DD-PBE0 gives interstitial H in amorphous InGaZnO4 (cooled at 270 K/ps) (168-atom sample no. 1, Fermi level at the conduction band minimum, against ½H2) (remark: a learned potential made the glass; the activation energy is too high, to judge by measurements) a lowest formation energy plus long-range migration barrier (charge +1) of 0.92 eV.